DFT results

1. Ni substituting for Al at the Σ3 (112)[1-10] symmetric tilt grain boundary in IrAl with the CsCl structure, solute swapped for an Al atom 1.3 Å from the plane of the boundary, one per 0.88 nm² of boundary area: r²SCAN (remark: not checked against measurements) impurity segregation energy with respect to a substitutional lattice site in bulk IrAl (negative if bound) -0.37 eV